Computed values

Ca4Al2Ge2AsP (Pm), on the lattice of Sr4Al2Ge2AsP by r²SCANh → calculated smallest direct gap 1.286 eV, median energy of the optical transitions 3.143 eV
Ge2H12B2N2 (P21/c), external pressure of 3 GPa by GW (G0W0@PBEsol) → calculated smallest direct gap 5.444 eV